With PBEsol, we obtain for a (100) film of Ta3Mo (about 9 Å thick ({110} on the underlying cubic axes), with Cr for the outermost Mo) a mean nearest-neighbor separation of 2.632 Å, a separation of the outermost nuclei along the surface normal of 6.632 Å and a nearest-neighbour separation between a substitutional atom and the host film of 2.525 Å.
Calculations on the CrB-type NiB(001) surface (8.9 Å thin film) with r2SCAN yield a mean nearest-neighbor separation of 1.925 Å, a slab thickness d between the centres of the outermost atoms of 7.297 Å and a shortest nearest-neighbor distance of 1.781 Å.
Calculations on the Hf₂Si(100) surface in #140 (13.0 Å thin film) with r2SCAN yield a mean nearest-neighbor separation of 2.698 Å, a slab thickness d between the centres of the outermost atoms of 11.61 Å and a shortest nearest-neighbor distance of 2.584 Å.
Calculations on the La₂Sb(101) surface in #129 (4.1 Å thin film) with r2SCAN yield a mean nearest-neighbor separation of 3.062 Å, a slab thickness d between the centres of the outermost atoms of 2.047 Å and a shortest nearest-neighbor distance of 2.988 Å.
With HSE06, we obtain for the (001) surface of SrZrO3 in C2/c (11.1 Å film) a mean nearest-neighbor separation of 2.071 Å, a slab thickness d between the centres of the outermost atoms of 10.31 Å and a shortest nearest-neighbor distance of 1.915 Å.
Calculations on the Nb₄V₂Mo₃(101̄0) surface in #164 (3.9 Å thin film) with r2SCAN yield a mean nearest-neighbor separation of 2.457 Å, a slab thickness d between the centres of the outermost atoms of 2.474 Å and a shortest nearest-neighbor distance of 2.264 Å.
Calculations on the Ti₅NbRu₆(001) surface in #71 (13.0 Å thin film) with r2SCAN yield a mean nearest-neighbor separation of 2.605 Å, a slab thickness d between the centres of the outermost atoms of 11.07 Å and a shortest nearest-neighbor distance of 2.512 Å.
Calculations on a film with its surfaces parallel to the (001) planes of ReTe₂ (~13 Å thick, outermost Te replaced by S) with PBEsol yield a mean nearest-neighbor separation of 2.503 Å, a separation of the outermost nuclei along the surface normal of 10.65 Å and a nearest-neighbour separation between a substitutional atom and the host film of 2.275 Å.
Calculations on the (11-20) surface of MgLu2TiO6 in R-3 (8.1 Å film) with HSE06 yield a mean nearest-neighbor separation of 1.980 Å, a slab thickness d between the centres of the outermost atoms of 7.251 Å and a shortest nearest-neighbor distance of 1.820 Å.
Calculations on the (110) surface of Ir2CoPt in P4mm (5.7 Å film) with PBEsol yield a mean nearest-neighbor separation of 2.549 Å, a slab thickness d between the centres of the outermost atoms of 3.777 Å and a shortest nearest-neighbor distance of 2.461 Å.
Calculations on the (10-10) surface of Rb2KRhCl6 in P-3m1 (12.1 Å film) with HSE06 yield a mean nearest-neighbor separation of 2.608 Å, a slab thickness d between the centres of the outermost atoms of 10.15 Å and a shortest nearest-neighbor distance of 2.353 Å.
Calculations on the RbSnCl₃(001) surface in #11 (7.8 Å thin film) with HSE06 yield a mean nearest-neighbor separation of 2.682 Å, a slab thickness d between the centres of the outermost atoms of 6.487 Å and a shortest nearest-neighbor distance of 2.504 Å.
Calculations on a (10-10) film of La3Pd6Zn2Al (about 10 Å thick (on the ordered crystal's own axes), with Ce for the outermost La) with PBEsol (remark: doubtful: the cells may differ in a second way, such as a distortion that only some of them made, so their differences needn't come from the stated change) yield a mean nearest-neighbor separation of 2.593 Å, a separation of the outermost nuclei along the surface normal of 7.768 Å and a nearest-neighbour separation between a substitutional atom and the host film of 2.830 Å.
With r2SCAN, we obtain for the Pt₄Pd₅Zn(110) surface in #47 (9.0 Å thin film) a mean nearest-neighbor separation of 2.716 Å, a slab thickness d between the centres of the outermost atoms of 6.930 Å and a shortest nearest-neighbor distance of 2.676 Å.
With r2SCAN, we obtain for the ordered Mg₀.₂Zn₀.₈Zr(101) surface in #123 (6.5 Å thin film) a mean nearest-neighbor separation of 2.831 Å, a slab thickness d between the centres of the outermost atoms of 6.601 Å and a shortest nearest-neighbor distance of 2.734 Å.
With HSE06+D3, we obtain for a sheet of PdSe6I2 in P-1 (1 layer) a mean nearest-neighbor separation of 2.408 Å, a separation of the outermost nuclei along the surface normal of 4.223 Å, a cell parameter a of 4.734 Å and a b lattice parameter of 8.572 Å.
With r2SCAN, we obtain for the (11-20) surface of PdAg in P-6m2 (7.0 Å film) a mean nearest-neighbor separation of 2.717 Å, a slab thickness d between the centres of the outermost atoms of 5.627 Å and a shortest nearest-neighbor distance of 2.635 Å.
With r2SCAN, we obtain for the (100) surface of VRh2Ga in I4/mmm (5.9 Å film) a mean nearest-neighbor separation of 2.556 Å, a slab thickness d between the centres of the outermost atoms of 4.388 Å and a shortest nearest-neighbor distance of 2.505 Å.
Calculations on the Mg₂YAs₂(101̄1) surface in #164 (13.1 Å thin film) with r2SCAN yield a mean nearest-neighbor separation of 2.660 Å, a slab thickness d between the centres of the outermost atoms of 11.46 Å and a shortest nearest-neighbor distance of 2.564 Å.
With r2SCAN, we obtain for the Cu₃AsSe₄(110) surface in #31 (10.1 Å thin film) a mean nearest-neighbor separation of 2.351 Å, a slab thickness d between the centres of the outermost atoms of 9.526 Å and a shortest nearest-neighbor distance of 2.273 Å.
Calculations on the (110) surface of B2 ErZn in Pm-3m (7.4 Å film) with PBEsol yield a mean nearest-neighbor separation of 2.991 Å, a slab thickness d between the centres of the outermost atoms of 4.984 Å and a shortest nearest-neighbor distance of 2.945 Å.
Calculations on the (110) surface of Ge5Te6 in C2/m (11.6 Å film) with r2SCAN yield a mean nearest-neighbor separation of 2.684 Å, a slab thickness d between the centres of the outermost atoms of 11.57 Å and a shortest nearest-neighbor distance of 2.569 Å.
Calculations on the (001) surface of Zr2N in I41/amd (7.1 Å film) with r2SCAN yield a mean nearest-neighbor separation of 2.234 Å, a slab thickness d between the centres of the outermost atoms of 4.994 Å and a shortest nearest-neighbor distance of 2.173 Å.
Calculations on the Mo₅Ag(110) surface in #12 (7.7 Å thin film) with r2SCAN yield a mean nearest-neighbor separation of 2.498 Å, a slab thickness d between the centres of the outermost atoms of 6.051 Å and a shortest nearest-neighbor distance of 2.422 Å.
With PBEsol, we obtain for a film with its surfaces parallel to the (010) planes of Ta₅Sn (approximately 14 Å thick, {110} in cubic notation, with vanadium replacing the outermost tantalum) (remark: doubtful) a mean nearest-neighbor separation of 2.710 Å, a separation of the outermost nuclei along the surface normal of 10.98 Å and a nearest-neighbour separation between a substitutional atom and the host film of 2.584 Å.
With r2SCAN, we obtain for the Fr₃Bi(110) surface in #225 (6.6 Å thin film) a mean nearest-neighbor separation of 4.024 Å, a slab thickness d between the centres of the outermost atoms of 4.225 Å and a shortest nearest-neighbor distance of 3.993 Å.
With PBEsol, we obtain for the (010) surface of SnGe4Te5 in Cm (4.2 Å film) a mean nearest-neighbor separation of 2.778 Å, a slab thickness d between the centres of the outermost atoms of 2.357 Å and a shortest nearest-neighbor distance of 2.755 Å.
With r2SCAN, we obtain for the SrRuIrSi₂(100) surface in #119 (10.4 Å thin film) a mean nearest-neighbor separation of 2.520 Å, a slab thickness d between the centres of the outermost atoms of 8.832 Å and a shortest nearest-neighbor distance of 2.310 Å.
Calculations on a film with its surfaces parallel to the (100) planes of TaW₄Mo₄ (around 10 Å in thickness, indices relative to the ordered structure's axes, outermost Mo exchanged for Ti) with PBEsol yield a mean nearest-neighbor separation of 2.682 Å, a separation of the outermost nuclei along the surface normal of 7.886 Å and a nearest-neighbour separation between a substitutional atom and the host film of 2.692 Å.
Calculations on the CaFeCoC₂(100) surface in #119 (10.2 Å thin film) with r2SCAN yield a mean nearest-neighbor separation of 2.041 Å, a slab thickness d between the centres of the outermost atoms of 8.642 Å and a shortest nearest-neighbor distance of 1.802 Å.
Calculations on the ordered Mg₀.₂₅Zn₀.₇₅O(100) surface in #12 (11.0 Å thin film) with HSE06 yield a mean nearest-neighbor separation of 1.908 Å, a slab thickness d between the centres of the outermost atoms of 8.805 Å and a shortest nearest-neighbor distance of 1.844 Å.
With r2SCAN, we obtain for the BaMgCuAs₂(100) surface in #119 (4.2 Å thin film) a mean nearest-neighbor separation of 2.597 Å, a slab thickness d between the centres of the outermost atoms of 5.081 Å and a shortest nearest-neighbor distance of 2.367 Å.